According to r²SCAN, rhombohedral Fe₆Ga(112̄0) (R3̄m, rhombohedral) has a vacuum work function of 4.73 eV.
At the r²SCAN level, monoclinic Fe₈Co₂Ga(511̄) (C2/m, monoclinic) shows a vacuum work function of 4.82 eV.
According to r²SCAN, monoclinic Y₃HfN₄(101) (C2/m, monoclinic) has a vacuum work function of 1.71 eV.
According to r²SCAN, monoclinic Mn₃Ga₄(101) (C2/m, monoclinic) has a vacuum work function of 4.39 eV.
At the GGA-PBEsol level, the (130) surface of La3Ge (P42/n) shows a vacuum work function of 2.92 eV.
According to r²SCAN, the (411) surface of IrAg8 (I4/mmm) has a vacuum work function of 4.38 eV.
At the r²SCAN level, the (105) surface of Fe2Co3 (I4/mmm) shows a vacuum work function of 4.88 eV.
At the r²SCAN level, monoclinic CrTa₂S₆(201̄) (C2/m, monoclinic) shows a vacuum work function of 5.33 eV.